r2SCAN+rVV10 gives aluminum substituted on an Si site at the coincidence interface of Pnma NiSi(010) with bilayer graphene (one solute atom per 1.13 nm², matched at 4:21 surface cells, rotated by 12.6°, graphene strained by 2.4% and 1%) (remark: not checked against measurements; an idealized interface, with no sites tried inside the graphene) a ΔE_seg for the lowest-energy segregation site, bulk NiSi substitutional reference (negative = attractive) of -0.36 eV.

r²SCAN predicts that zinc blende GaN co-doped with 6.25% Mg and 2.08% Mo on the cation sites (stress-free, one quasi-random Ga44Mg3MoN48 cell) (remark: not checked against measurements) has a relative energy with respect to the wurtzite phase of 8.8 meV per formula unit.

r2SCAN+rVV10 predicts that a Cl atom (bonded to 2 Cu of the surface) of the adsorbed product of the step MoO2Cl2 → MoO2Cl* + Cl* on clean Cu(110) surface (coverage 0.93 per nm²) (remark: not fully relaxed in its magnetic state; the product may have lower forms) has a Cl(adsorbate)-Cu(surface) bond distance of 2.24 Å and a z coordinate relative to the highest non-hydrogen atom of the slab without adsorbate of 1.9 Å.

PBEsol ΔSCF on r2SCAN+rVV10 geometries gives an N atom (in H3N2; bonded to H and N, and to In of the surface) of the adsorbed product of the step N2H4 → NHNH2* + H* (N2H4 dissociates at a bond to H) on bare, unpassivated (110) InP (coverage 0.68 per nm²) (remark: its lab check passed, but had no case like this; the product may have lower forms) a BE(N 1s) relative to E_vac of the surface prior to adsorption (single-line experimental calibration) of 402.79 eV.

r²SCAN predicts that an O atom (bonded to 3 In and 1 Ga; 3.09 Å from the defect) at an O vacancy (charge 0; the missing O was bonded to 2 In and 1 Ga; nearest metals Ga at 1.5 Å, In at 1.6 Å, In at 2.3 Å, In at 3.2 Å and In at 3.5 Å) in amorphous mixed oxide of indium, gallium and zinc in the atomic proportions 10:1:1 (remark: not checked against measurements; a learned potential made the glass; with the core hole its sign may differ) has a ΔE_B(O 1s, initial state) with respect to the pristine-film O average of 0.12 eV and an initial-state O 1s core-level shift (CLS) from the same atom's binding energy in the pristine structure of -0.01 eV.

r²SCAN gives a nearest-neighbor Cl_O–Si_Al pair in corundum (Al2O3) (in its lowest form at each charge) (remark: not checked against measurements) an algebraically smallest eigenvalue of P_ij, the elastic dipole tensor, in the 0 charge state (positive if the crystal expands) of 22.4 eV, a middle principal value of the elastic dipole tensor P_ij at q = 0 (positive = expands the crystal) of 30.0 eV and a maximum eigenvalue of the elastic dipole tensor P_ij for q = 0 (positive = expansive) of 39.4 eV.

ωB97M-V//ωB97X-D3(BJ) predicts that the reactant complex of the gas-phase abstraction Co(tmeda)Cl2 + NH2 → Co(CH3N(CH2)CH2CH2N(CH3)CH3)Cl2 + NH3 (triplet; tmeda: tetramethylethylenediamine) (remark: not checked against measurements; spin-contaminated) has a relative enthalpy at 298 K (vs. separated reactants) of -70.4 kJ mol⁻¹.

r2SCAN+rVV10//rev-vdW-DF2 gives the dissociation of adsorbed Si3H8 into adsorbed SiH3SiH2SiH2 and adsorbed H on the Si-terminated (111) surface of CoSi2 precovered with 4.0 cyclopentadienyl (Cp) per nm² (1.49 nm² cell) (remark: the same calculation in rev-vdW-DF2 missed its lab check on clean surfaces' barriers; the layer has a lower arrangement that the search missed) an energy barrier for the surface reaction from the adsorbed initial state of 1.33 eV and an apparent activation energy relative to the gas-phase reactant of 0.65 eV.

rev-vdW-DF2 gives splitting of chemisorbed AlFI into adsorbed AlI and a fluorine adatom on Al-terminated Ni2Al3(10-11) a breaking Al-F bond distance at the TS of 2.67 Å, a TS imaginary mode frequency with a frozen slab (absolute value) of 61 1/cm and a ΔE_ZPE‡ for the forward reaction of -0.01 eV.

harmonic transition-state theory on RPBE//rev-vdW-DF2 predicts that the reaction TaH(NH2)Cp2* → TaHCp2(NH)* + H* on N-terminated ε-TaN(10-11) (remark: an adsorbate's ring lies on the surface, and has nearly left its metal) has a log10 of the forward rate constant in s⁻¹ at 200 °C of 11.8, a log10 of the forward rate constant in s⁻¹ at 300 °C of 12.0 and a log10 of the forward rate constant in s⁻¹ at 400 °C of 12.2.

rev-vdW-DF2//r2SCAN+rVV10 predicts that the reaction Cl* + H* → HCl(g) (recombinative desorption) at two top atoms that face each other across a trough (Ga-Cl and Sb-H) on otherwise clean GaSb(110) (1.58 nm² cell) (remark: r2SCAN+rVV10 missed its lab check on barriers) has an activation energy of 0.43 eV, a reverse activation energy from the adsorbed products of 0.05 eV and an overall kinetic barrier for reaction and desorption (largest cumulative climb between any state and a later one) of 0.78 eV.

r²SCAN predicts that ZnTe:N (F-43m, [N] = 1.1×10²¹ cm⁻³, 6.25% of the Te sublattice) (periodic array of neutral dopants, at the undoped r2SCAN+rVV10 lattice, no spin-orbit coupling) (remark: not checked against measurements) has an ε_v − ε_F for the undoped host with a jellium background at matched hole concentration of 0.250 eV.

r2SCAN+rVV10 predicts that the band of the symmetric C-H stretch of CH3 bonded to C (the lower in wavenumber of 2 such; one mode per cell) at the reacting site before the step (O)2Hf(NEtMe)2* + H2O → (O)2Hf(NEtMe)(OH)* + HNEtMe (earlier: Hf(NEtMe)4 binds at O-H and loses NEtMe as HNEtMe, then the grafted group loses NEtMe as HNEtMe to another O-H) on amorphous SiO2 with 4.1 OH/nm² (1.5 nm² cell) (remark: such values missed their lab check in r2SCAN+rVV10; one small patch, and a learned potential made the glass) has a harmonic vibrational wavenumber ν̃ of 2987 1/cm, an anharmonic wavenumber estimated from a Morse potential of 2861 1/cm and a harmonic frequency ω of the deuterated analog (D for H) of 2154 1/cm.

LAK on r2SCAN geometries gives the O atom (of those within 4 Å) whose 1s level changes most at an O vacancy (charge 0) in amorphous In-Ga-O with In:Ga = 2:1 (remark: such values missed their lab check; a learned potential made the glass; some sites may ionize in a larger cell; some sites aren't minima in HSE06; some sites include a lasting rearrangement of the glass) a 29-site mean of the magnitude of C_Q = eQV_zz/h for O-17 of 3.48 MHz, a minimum absolute nuclear quadrupole coupling constant C_Q of oxygen-17 among 29 sites of 1.69 MHz, a maximum magnitude of the ¹⁷O quadrupolar coupling constant C_Q over 29 sites of 5.91 MHz, a 1σ variation over 29 sites in the unsigned ¹⁷O NMR quadrupolar coupling C_Q of 1.06 MHz, a ¹⁷O C_Q magnitude (mean of the 4 sites with 2 In and 1 Ga neighbors) of 4.62 MHz and a ¹⁷O C_Q magnitude (mean of the 6 sites with 2 In and 2 Ga neighbors) of 3.37 MHz.

r2SCAN+rVV10 predicts that the reaction Al-O + H2 → Al-H + H-O of one molecule with one Al-O bond in amorphous Zr2Al2O7 (at one 1.81 Å bond picked for a low transition state, with the attacked Al bonded to 5 O, and the leaving O to 1 Al and 2 Zr at angles of 101° and 125° to the bond) (remark: this method missed its lab check on reaction energies; a learned potential made the glass; other bonds change too; the search is unsure in glasses with a metal; the attacked bond doesn't fully break) has a ΔE_rxn (vs. free molecule + empty glass, negative = favourable) of 0.97 eV.

HSE06 gives interstitial O in a non-crystalline In-Ga-Zn mixed oxide (In:Ga:Zn = 1:1:2 by moles of metal) (mean over 3 sites with 1 In + 1 Ga + 1 Zn around the defect's anion) (remark: a learned potential made the glass; not checked against measurements; it may sooner change its charge at some sites; a lower hop is often missed) a lowest single-hop barrier (charge -2, the spare oxide ion moves on) of 0.85 eV.

r²SCAN predicts that a nearest-neighbor Be_Ga–Ti_Ga pair in β-Ga2O3 (charge 0, on the Ga site with 4 O at 1.84 to 1.87 Å and the Ga site with 6 O at 1.94 to 2.08 Å) (remark: such values missed their lab check, which had only other elements) has an initial-state shift in Ga 2p core-electron binding energy (ΔCEBE) from its perfect-crystal value, for a single atom 2.6 Å from the defect center of 0.09 eV, an initial-state shift in Ga 2p core-electron binding energy (ΔCEBE) from its perfect-crystal value, for a single atom 2.8 Å from the defect center of 0.22 eV, an initial-state shift in Ga 2p core-electron binding energy (ΔCEBE) from its perfect-crystal value, for a single atom 3.8 Å from the defect center of 0.18 eV, an initial-state shift in Ga 2p core-electron binding energy (ΔCEBE) from its perfect-crystal value, for a single atom 3.9 Å from the defect center of -0.14 eV, an initial-state shift in Ga 2p core-electron binding energy (ΔCEBE) from its perfect-crystal value, for a single atom 4.1 Å from the defect center of -0.06 eV and an initial-state shift in Ga 2p core-electron binding energy (ΔCEBE) from its perfect-crystal value, for a single atom 4.2 Å from the defect center of 0.16 eV.

r2SCAN+rVV10 gives the etch step (*N)SiF3 + Cl2(g) → *NCl + SiClF3(g) (Cl2 breaking the last Si-N back bond; once the site has reacted with 2 HF; the site also has a dative bond) on (0001)-oriented β-Si3N4 covered by NH2 and NH species at respective areal densities of 6.0 and 6.0 per nm² (1.50 nm² cell) (remark: not checked against measurements; other bonds change too; the reference surface relaxed to a lower form) a relative energy of the separated products (separated reactants = 0) of 0.01 eV.

r2SCAN+rVV10 gives one Sb atom on free-standing pristine monolayer 1T-ZrS2 (remark: this method missed its lab check; may not be converged) an adsorption energy at the most stable site, relative to the isolated atom (positive = bound) of 0.55 eV.

HSE06 predicts that an O atom (bonded to 3 Zr at 2.08 to 2.19 Å; 2.8 Å from the defect's centre; 4.0 Å into the amorphous ZrO2 from the interface) at an O vacancy (charge +2; 5.5 Å into the amorphous ZrO2 from the interface) in a stack of bilayer of a-ZrO2 on top of a-Al2O3 (remark: one small model of the interface; includes a wider rearrangement of the stack) has a ground-state intrinsic atomic orbital (IAO) charge on the oxygen atom of -0.84 e.

r2SCAN-D4/SMD//B3LYP-D4 gives the wet-etch step in which aqueous HF2⁻ breaks the Al-O bond of the Al2O3 cluster model AlF2(H2O)-OAl(OH)2(H2O) (3 further explicit waters, etchant at 1 mol/L, a path on which the metal first binds the new group) (remark: this method missed its lab check; includes the metal's uptake of water; the metal may hold too few waters; forms with a further bridge, which can be much lower, were left out) a Gibbs energy change ΔG for forming the prereaction complex from the separated reactants at 25 °C of -44.6 kJ mol⁻¹ and a G_rel of the 1st TS (Al–F formation with 2-fold H transfer, 25 °C, separated reactants as reference) of -20.6 kJ mol⁻¹.

PBE0-D3(BJ)/SMD//B3LYP-D4 predicts that the breaking of the Hf-O bond in a cluster model of HfO2, Hf(OH)3-OHf(OH)3, on reaction with H3PO4 in the aqueous phase (no further explicit waters, etchant at 1 mol/L, a path on which the metal first binds the new group) (remark: this method missed its lab check; includes the metal's uptake of water; the metal may hold too few waters; forms with a further bridge, which can be much lower, were left out) has a Gibbs energy change ΔG for forming the prereaction complex from the separated reactants at 25 °C of -31.9 kJ mol⁻¹, a relative Gibbs energy of intermediate 1 (bond intact, new group other than H2O on the metal center, 25 °C, separated reactants = 0) of -30.6 kJ mol⁻¹, a Gibbs free energy of the second intermediate (bond intact, new non-water ligand on the metal) relative to the separated reactants at 25 °C of -81.7 kJ mol⁻¹, a free energy of intermediate 3 with respect to the isolated reactants at 25 °C (bond not yet cleaved, metal bearing a new group other than water) of -54.6 kJ mol⁻¹, a ΔG(TS4) vs. separated reactants (Hf-O formation, 25 °C) of -42.8 kJ mol⁻¹ and a G(INT4) − G(separated reactants), bond intact, new non-aqua group on the metal, 25 °C of -80.8 kJ mol⁻¹.

DD-r2SCAN gives a Cu_Ga center in GaAs (net spin 1 μB at charge -1 and 0 μB at charge -2) (remark: such values missed their lab check) a ΔE_rel at q = -1, initial geometry q = -2 of 0.08 eV, a Huang–Rhys S of the final charge state -1 after a vertical transition at the geometry of charge state -2 of 5.5, an effective vibrational quantum ħΩ at charge -1 along the generalized coordinate Q between charge states -1 and -2 of 14 meV, a ΔE_rel at q = -2, initial geometry q = -1 of 0.09 eV, a Huang–Rhys S of the final charge state -2 after a vertical transition at the geometry of charge state -1 of 5.8 and an effective vibrational quantum ħΩ at charge -2 along the generalized coordinate Q between charge states -1 and -2 of 15 meV.

DD-r2SCAN gives a nearest-neighbor Y_Hf–Cu_i pair in m-HfO2 (in its lowest form at each charge) (remark: not checked against measurements) an Ω_rel for q = +2 with E_F at the valence-band maximum of 13.5 Å3, a relaxation volume of the defect with charge +2, electron chemical potential at the CBM of 16.0 Å3, a change in formation energy per unit tensile biaxial strain in the (001) plane for charge state +2 with the Fermi level at the valence band maximum of -269 meV/% and a rate of change of formation energy with axial tensile strain, stress applied along [100] only, charge +2, electron chemical potential at the valence band maximum of -105 meV/%.

r2SCAN+rVV10 predicts that an O atom (in C6H18N3O3Ti; bonded to H and O; donating an H bond to O) of the adsorbed product of the step O-Ti(NMe2)3* + O3 → O-Ti(NMe2)2(NMeCH2-OOOH)* (earlier: Ti(NMe2)4 binds at O-H and loses NMe2 as HNMe2) on hydroxylated anatase TiO2 (001) facet with 4.7 singly coordinated OH groups per nm² (coverage 0.78 per nm²) (remark: the real surface's full reconstruction is left out; the product may have lower forms) has an O–H bond length of 0.98 Å, an oxygen–oxygen bond length of 1.41 Å, a H-to-acceptor separation in the H bond donated to oxygen of 2.05 Å and a z coordinate relative to the highest non-hydrogen atom of the slab without adsorbate of 1.3 Å.

HSE06 on r2SCAN geometries gives a Ga atom (bonded to 4 O; 2.00 Å from the defect) at an O vacancy (charge +2; the missing O was bonded to 1 In and 2 Ga; nearest metals Ga at 2.0 Å, In at 2.4 Å, Ga at 3.0 Å, Ga at 3.1 Å and Ga at 3.2 Å) in amorphous mixed oxide of indium, gallium and zinc in the atomic proportions 1:2:1 (remark: such values missed their lab check; a learned potential made the glass) a C_Q (e²qQ/h) of ⁷¹Ga of -20.4 MHz.

rev-vdW-DF2 predicts that CH3CH2I* on Cl-precovered Mo(110), 8.9 Cl nm⁻² (1.12 nm² cell) has a Bader charge on the adsorbate (net) of 0.02 e, an adsorption-induced work function change of -0.05 eV and a highest harmonic vibrational frequency of the adsorbate of 3065 1/cm.

rev-vdW-DF2 gives the band of the bend of OH bonded to three Ti (mixed with the symmetric Ti-O stretch of O bonded to three Ti; the higher in wavenumber of 2 such; 3 modes per cell) on TiN(111):O (full layer at next-N sites) with H on 1 in 3 O (0.9 nm² cell) (remark: not checked against measurements; an idealized termination) an infrared band strength per cell for out-of-plane polarisation of 0.0 km/mol.

ωB97M-V/SMD//B3LYP-D4 predicts that the MoO3 model cluster MoO2(OH)-OMoO2OH at the second transition state of its molybdenum–oxygen bond scission by HF in aqueous medium (2 further explicit waters, etchant at 1 mol/L, a path on which the metal first binds the new group; at this point: Mo-O breaks and H transfer) has a Mo-O Wiberg bond order (bond to the leaving group) of 0.04, an IAO-derived charge of the molybdenum center of 1.99 e and a q_IAO(leaving O) of -0.59 e.

HSE06 gives a Mn_B center in c-BN (charge -1, spin 5/2, about Td symmetry, nucleus: B with 4 N at 1.50 to 1.59 Å, 2.6 Å from the atom with the most spin, mean of 12 alike) a nuclear quadrupole coupling constant of ¹¹B of -0.59 MHz, an electric field gradient asymmetry parameter of 0.59, a N↑ − N↓ in the atom's Voronoi cell of 0.018 electrons, an integrated s spin density inside the atomic PAW sphere of 0.002 electrons and a PAW-sphere p spin population of the atom of 0.003 electrons.

ωB97M-V/SMD//B3LYP-D4 predicts that the aqueous oxidation of the Si-H bond of Si-H on the dimer of a nine-atom cage cut from Si(100) and capped with H (a cluster model of silicon) by ClO⁻ (3 further explicit waters, etchant at 1 mol/L, multistep oxidation) (remark: this method missed its lab check; only the oxidant's O transfer was searched, and its Cl transfer may be much faster) has an effective activation Gibbs energy at 25 °C (maximum rise above the lowest preceding minimum, reactants included) of 89.5 kJ mol⁻¹, a log10 k (Eyring, per bond, k in s⁻¹, 25 °C, 1 M etchant) of -2.9 and a log10 of the dilute-limit bimolecular TST rate constant per bond in M⁻¹ s⁻¹ at 25 °C of -2.9.

r2SCAN+rVV10 on rev-vdW-DF2 geometries gives an ordered monolayer of the amine C12H27N (R-NH2 → RNH2*, R = dodecyl) on bare wurtzite ZnO(10-10) (3.98 molecules per nm², 2 per cell) (remark: not checked against measurements) a ΔE_rxn per molecule (vs uncoated surface + gas, negative if favourable) of -2.37 eV.